Task: estimate the r2SCAN result for titanium indium boride (Ti7In2B12) (P-6m2, hexagonal).
Answer: elongation of the equilibrium morphology 1, equilibrium morphology flatness 10.25, relative area of the most exposed facet family in the Wulff construction 83 %, Wulff-averaged surface energy 0.75 J/m2 and Wadell sphericity of the Wulff polyhedron 0.44

Q: What does r2SCAN give for Sc7SiS5 (Cmcm, orthorhombic)?
A: The elongation of the equilibrium morphology is 1.18, the equilibrium morphology flatness is 1.05, the relative area of the most exposed facet family in the Wulff construction is 55 %, the Wulff-averaged surface energy is 0.92 J/m2, the formation energy E_f of 5 nm NPs is -1.640 eV per atom and the Wadell sphericity of the Wulff polyhedron is 0.88.

Q: What does r2SCAN give for the Co-Pd compound CoPd5 (Cmmm, orthorhombic)?
A: The elongation of the equilibrium morphology is 1, the equilibrium morphology flatness is 1.05, the Wulff-averaged surface energy is 1.62 J/m2, the formation energy E_f of 5 nm NPs is 0.171 eV per atom and the Wadell sphericity of the Wulff polyhedron is 0.93.

Q: What does r2SCAN+rVV10 give for ordered HgTe0.25Se0.5S0.25 (I-42m, tetragonal)?
A: The elongation of the equilibrium morphology is 1, the equilibrium morphology flatness is 1.23, the relative area of the most exposed facet family in the Wulff construction is 41 %, the Wulff-averaged surface energy is 0.30 J/m2, the formation energy E_f of 5 nm NPs is -0.129 eV per atom and the Wadell sphericity of the Wulff polyhedron is 0.93.

Task: estimate the r2SCAN+rVV10 result for cesium bromide (Cs18Br19) (P2/m, monoclinic).
Answer: elongation of the equilibrium morphology 1.02, equilibrium morphology flatness 1.11, relative area of the most exposed facet family in the Wulff construction 45 %, Wulff-averaged surface energy 0.25 J/m2, formation energy E_f of 5 nm NPs -1.916 eV per atom and Wadell sphericity of the Wulff polyhedron 0.84

Task: estimate the r2SCAN result for Rh2TlAs2 (P4/nmm) (remark: with most of the surface rearranged).
Answer: elongation of the equilibrium morphology 1, equilibrium morphology flatness 1.65 and {001} Wulff area fraction 21 %

Q: What does r2SCAN+rVV10 give for Ga2PtNi2La5Si3BrF (P3m1, trigonal)?
A: The elongation of the equilibrium morphology is 1, the equilibrium morphology flatness is 3.19, the relative area of the most exposed facet family in the Wulff construction is 58 %, the Wulff-averaged surface energy is 0.74 J/m2, the formation energy E_f of 5 nm NPs is -1.137 eV per atom and the Wadell sphericity of the Wulff polyhedron is 0.75.

Task: estimate the r2SCAN+rVV10 result for AlAg2BSe4 (I-4, tetragonal).
Answer: elongation of the equilibrium morphology 1.22, equilibrium morphology flatness 1, relative area of the most exposed facet family in the Wulff construction 75 %, Wulff-averaged surface energy 0.45 J/m2, formation energy E_f of 5 nm NPs -0.329 eV per atom and Wadell sphericity of the Wulff polyhedron 0.91

Task: estimate the r2SCAN result for Hf5Sn2B8 (P-6m2).
Answer: elongation of the equilibrium morphology 1, relative area of the most exposed facet family in the Wulff construction 75 % and Wulff-averaged surface energy 0.97 J/m2

Q: What does r2SCAN give for anti-ThCr2Si2-type BiLa2O2?
A: The elongation of the equilibrium morphology is 1.1, the equilibrium morphology flatness is 1, the relative area of the most exposed facet family in the Wulff construction is 52 %, the Wulff-averaged surface energy is 0.71 J/m2, the formation energy E_f of 5 nm NPs is -2.790 eV per atom and the Wadell sphericity of the Wulff polyhedron is 0.91.

Q: What does r2SCAN give for lanthanum tantalum oxide (La6TaO12) (R-3, rhombohedral)?
A: The elongation of the equilibrium morphology is 1.11, the equilibrium morphology flatness is 1, the relative area of the most exposed facet family in the Wulff construction is 75 %, the Wulff-averaged surface energy is 0.66 J/m2, the formation energy E_f of 5 nm NPs is -3.434 eV per atom and the Wadell sphericity of the Wulff polyhedron is 0.86.

Task: estimate the r2SCAN result for magnesium indium nitride (MgIn2N2) (R-3m, rhombohedral).
Answer: elongation of the equilibrium morphology 1.38, equilibrium morphology flatness 1, relative area of the most exposed facet family in the Wulff construction 97 %, Wulff-averaged surface energy 0.92 J/m2, formation energy E_f of 5 nm NPs -0.228 eV per atom and Wadell sphericity of the Wulff polyhedron 0.80

Task: estimate the r2SCAN+rVV10 result for Sc3As2S (Immm).
Answer: elongation of the equilibrium morphology 1.01, equilibrium morphology flatness 1, Wulff-averaged surface energy 0.87 J/m2, formation energy E_f of 5 nm NPs -1.666 eV per atom and Wadell sphericity of the Wulff polyhedron 0.81

Task: estimate the r2SCAN result for ditungsten boride (W2B) (I4/mcm, tetragonal).
Answer: elongation of the equilibrium morphology 1, equilibrium morphology flatness 1.02, Wulff-averaged surface energy 3.33 J/m2, formation energy E_f of 5 nm NPs 0.053 eV per atom and Wadell sphericity of the Wulff polyhedron 0.96

Q: What does r2SCAN give for strontium platinum oxide (SrPtO3) (R-3, rhombohedral)?
A: The elongation of the equilibrium morphology is 1, the equilibrium morphology flatness is 1.41, the relative area of the most exposed facet family in the Wulff construction is 35 %, the Wulff-averaged surface energy is 0.88 J/m2, the formation energy E_f of 5 nm NPs is -1.516 eV per atom and the Wadell sphericity of the Wulff polyhedron is 0.91.

Task: estimate the PBEsol result for cadmium telluride (CdTe2) (Pnnm, orthorhombic).
Answer: elongation of the equilibrium morphology 1.09

Q: What does r2SCAN give for tricopper antimonide (Cu3Sb) (Cmcm, orthorhombic) (remark: with most of the surface rearranged)?
A: The elongation of the equilibrium morphology is 1.05, the equilibrium morphology flatness is 1.65, the relative area of the most exposed facet family in the Wulff construction is 36 %, the Wulff-averaged surface energy is 0.78 J/m2, the formation energy E_f of 5 nm NPs is 0.136 eV per atom and the Wadell sphericity of the Wulff polyhedron is 0.89.

Task: estimate the r2SCAN result for Sc3AlN2 (P63/mmc).
Answer: elongation of the equilibrium morphology 1.38, equilibrium morphology flatness 1, relative area of the most exposed facet family in the Wulff construction 55 %, Wulff-averaged surface energy 1.58 J/m2, formation energy E_f of 5 nm NPs -1.385 eV per atom and Wadell sphericity of the Wulff polyhedron 0.92

Task: estimate the r2SCAN+rVV10 result for Rb2CsBr2Cl (I4/mmm, tetragonal).
Answer: elongation of the equilibrium morphology 1, equilibrium morphology flatness 1.04, relative area of the most exposed facet family in the Wulff construction 66 %, Wulff-averaged surface energy 0.16 J/m2, formation energy E_f of 5 nm NPs -2.023 eV per atom and {001} Wulff area fraction 34 %

Q: What does r2SCAN+rVV10 give for Hf4Nb8TlSi12Sb8Te4 (Cm) (remark: with most of the surface rearranged)?
A: The elongation of the equilibrium morphology is 1.04, the equilibrium morphology flatness is 6.24, the relative area of the most exposed facet family in the Wulff construction is 76 %, the Wulff-averaged surface energy is 0.54 J/m2, the formation energy E_f of 5 nm NPs is -0.419 eV per atom and the Wadell sphericity of the Wulff polyhedron is 0.56.

Q: What does r2SCAN+rVV10 give for Na2Mo6Se3S3 (P21/m)?
A: The elongation of the equilibrium morphology is 4.52, the equilibrium morphology flatness is 1.01, the relative area of the most exposed facet family in the Wulff construction is 29 %, the Wulff-averaged surface energy is 0.40 J/m2, the formation energy E_f of 5 nm NPs is -0.706 eV per atom and the Wadell sphericity of the Wulff polyhedron is 0.73.

Task: estimate the r2SCAN+U result for Rb2Ba4Mn5TeO18 (R-3m).
Answer: elongation of the equilibrium morphology 1.77, equilibrium morphology flatness 1, relative area of the most exposed facet family in the Wulff construction 76 %, Wulff-averaged surface energy 0.70 J/m2, formation energy E_f of 5 nm NPs -2.145 eV per atom and Wadell sphericity of the Wulff polyhedron 0.85

Task: estimate the r2SCAN+rVV10 result for cesium nickel tin telluride (CsNi25Sn5Te10) (P4/m, tetragonal).
Answer: elongation of the equilibrium morphology 1

Task: estimate the r2SCAN+rVV10 result for HgTe (P3221).
Answer: elongation of the equilibrium morphology 1.19, equilibrium morphology flatness 1, relative area of the most exposed facet family in the Wulff construction 40 %, Wulff-averaged surface energy 0.32 J/m2, formation energy E_f of 5 nm NPs -0.075 eV per atom and Wadell sphericity of the Wulff polyhedron 0.94